First-principles data

DFT-HSE06 predicts that $\mathrm{Ni_{Si}}$ in 3C-SiC (3C polytype, charge 0, spin 1, about Cs symmetry, nucleus: Ni with 4 C at 1.95 to 1.96 Å, part of the defect and with the most spin) (remark: transition-metal guests' couplings missed their lab check; the orbital term is left out, and may be large) has a ⁶¹Ni anisotropic hyperfine interaction constant b (A$_∥$ = a + 2b) of 21.2 MHz.
DD-PBE0 on HSE06 geometries predicts that Ni on Y's site in cubic Y2O3 (Ia-3) (charge -2, spin 1/2, on the Y site with 6 O at a mean 2.28 Å, about C1 symmetry, nucleus: Ni with 3 O at 2.01 to 2.06 Å, part of the defect and with the most spin) (remark: transition-metal guests' couplings missed their lab check; the orbital term is left out, and may be large) has a ⁶¹Ni anisotropic hyperfine interaction constant b (A$_∥$ = a + 2b) of 73.3 MHz.